PBEsol gives ScTaN2 in R3m a volume of 11 Å³/atom. PBEsol gives HfW2N2 in Immm a volume of 12 Å³/atom. r2SCAN+D3(BJ)-ATM predicts that GaSn2 in C2/m has a volume of 24 Å³/atom. r²SCAN predicts that ordered Mg0.5Zn0.5S0.25Se0.75 in P3m1 (-1% [11-20] uniaxial strain) has a volume of 24 Å³/atom. PBEsol predicts that YAgSe2 in P3m1 has a volume of 25 Å³/atom. AM05 gives MgSc2Pd3 in P4/mmm (at 5 GPa) a volume of 16 Å³/atom. PET-OMat-S (machine-learned potential) gives ScRhFeCd in F-43m a volume of 17 Å³/atom. WC gives ReAlSi in I4mm a volume of 14 Å³/atom.